Task: estimate the r²SCAN-L result for Bi₂CdS₄ in #12.
Answer: cell volume per atom 25.2 Å³ per atom